Computed values

HSE06 hybrid DFT run on SnIn₂Te₂S₃ in #1 (remark: doubtful: it includes the strain energy of another functional's geometry) finished: energy of mixing from In2SnS5 and In2SnTe5 in the P1 structure = 9.562 meV/atom